formula	space group	functional	WF [eV]
orthorhombic MnAg₃(010) surface	#74	DFT-r2SCAN	4.03